First-principles data

[DFT (r2SCAN)] MoZr2TiN2 in Amm2: DOS within ~0.2 eV of EF = 0.526 states/eV per atom